First-principles data

formula; system; functional; remark; result
V_O with added H near the a-Al2O3/a-InGaZnO4 interface; 2.0 Å into the amorphous Al2O3 from interface 1; HSE06; "one site in one model; the defect moves or rebonds away from this site; a lower structure may be missing; the passivant doesn't stay bonded at the defect; includes a wider rearrangement of the stack; its depth differs with its charge; not checked against measurements"; "detachment energy of hydrogen as a free atom when the Fermi level lies at the valence band edge of amorphous InGaZnO4 5.56 eV; energy released on binding a free H atom, with the Fermi level at mid-gap of amorphous InGaZnO4 4.25 eV; energy released on binding a free H atom, with the Fermi level at the conduction-band minimum of amorphous InGaZnO4 2.93 eV"
C on O's site with added H near the interface of amorphous SiO2 on amorphous InGaZnO4 (model 2); 6.6 Å into the amorphous InGaZnO4 from interface 1; HSE06; "one site in one model; includes a wider rearrangement of the stack; an unsure charge correction; the passivant doesn't stay bonded at the defect; its depth differs with its charge; not checked against measurements"; "detachment energy of hydrogen as a free atom when the Fermi level lies at the valence band edge of amorphous InGaZnO4 5.61 eV; energy released on binding a free H atom, with the Fermi level at mid-gap of amorphous InGaZnO4 4.30 eV"
Si on As's site with added H near the interface of Al2O3 on As-terminated In0.5Ga0.5As(001); 3.8 Å into the In0.5Ga0.5As from interface 1, the upper As-terminated (001) face of In0.5Ga0.5As against Al2O3; r²SCAN; "one site in one model; the passivant doesn't stay bonded at the defect; its depth differs with its charge; not checked against measurements"; energy required to remove the H atom to a free neutral atom at fixed defect charge -1 1.19 eV
an O vacancy with added H near the interface of SiO2 on Si(001); 0.3 Å into the Si from interface 1; r²SCAN; "one site in one model; its depth differs with its charge; not checked against measurements"; "energy required to remove the H atom to a free neutral atom at fixed defect charge 0 1.35 eV; energy gained on binding a free hydrogen atom when the Fermi level lies at the conduction band minimum of silicon 1.35 eV"
an O vacancy with added H near the interface of amorphous Al2O3 on amorphous SiO2; 5.2 Å into the amorphous Al2O3 from interface 1; HISS; "one site in one model; not checked against measurements"; "energy required to remove the H atom to a free neutral atom at fixed defect charge -1 2.95 eV; energy released on binding a free H atom, with the Fermi level at the conduction-band minimum of amorphous Al2O3 2.03 eV"
B on Si's site with added H near the interface of Si3N4 on Si(001); 3.8 Å into the Si from interface 1; HSE06; "one site in one model; not checked against measurements"; "Eb vs. free H atom (EF = EV of Si, positive if bound) 2.88 eV; E_bind (isolated H atom reference, EF = EV + Eg/2 of Si, > 0 if bound) 2.32 eV; energy gained on binding a free hydrogen atom when the Fermi level lies at the conduction band minimum of silicon 1.76 eV"
V_O with added H near the a-HfO2/a-SiO2 interface; 2.7 Å into the amorphous HfO2 from interface 1; HSE06; "one site in one model; includes a wider rearrangement of the stack; not checked against measurements"; energy released on binding a free H atom, with the Fermi level at the conduction-band minimum of amorphous HfO2 4.03 eV
O vacancy with added H near the interface of HfO2/SiO2 on Si(001) (model 2); 0.0 Å into the Si from interface 1, the upper (001) face of Si against SiO2; HISS; "one site in one model; not checked against measurements"; "energy required to remove the H atom to a free neutral atom at fixed defect charge 0 1.47 eV; Eb vs. free H atom (EF = EV of Si, positive if bound) 2.52 eV; E_bind (isolated H atom reference, EF = EV + Eg/2 of Si, > 0 if bound) 1.82 eV; energy gained on binding a free hydrogen atom when the Fermi level lies at the conduction band minimum of silicon 1.68 eV"
substitutional B on the C site with added H near the SiO2/4H-SiC{0001} interface; 3.8 Å into the 4H-SiC from interface 1, the Si face, (0001), of 4H-SiC against SiO2; r²SCAN; "one site in one model; the passivant doesn't stay bonded at the defect; not checked against measurements"; H binding energy Eb (free-atom reference, positive if bound, EF at the 4H-SiC CBM) 0.75 eV
V_O with added H near the a-Hf0.5Zr0.5O2/a-SiO2 interface; 1.2 Å into the amorphous Hf0.5Zr0.5O2 from interface 1; HISS; "one site in one model; a nearby site is lower; a lower state of another sort isn't counted; a lower structure may be missing; the passivant doesn't stay bonded at the defect; not checked against measurements"; energy required to remove the H atom to a free neutral atom at fixed defect charge +2 1.24 eV
N_O-H complex near the a-HfO2/a-In3GaZn2O8 interface; 6.4 Å into the amorphous In3GaZn2O8 from interface 1; r²SCAN; "one site in one model; includes a wider rearrangement of the stack; its depth differs with its charge; the passivant doesn't stay bonded at the defect; not checked against measurements"; "energy required to remove the H atom to a free neutral atom at fixed defect charge +5 3.31 eV; energy required to remove the H atom to a free neutral atom at fixed defect charge +4 4.10 eV; detachment energy of hydrogen as a free atom when the Fermi level lies at the valence band edge of amorphous In3GaZn2O8 3.83 eV"
N_O + H near the a-Al2O3/bixbyite-In2O3(001) interface; 2.5 Å into the bixbyite In2O3 from interface 1; HSE06; "one site in one model; includes a wider rearrangement of the stack; the passivant doesn't stay bonded at the defect; not checked against measurements"; energy required to remove the H atom to a free neutral atom at fixed defect charge +3 2.45 eV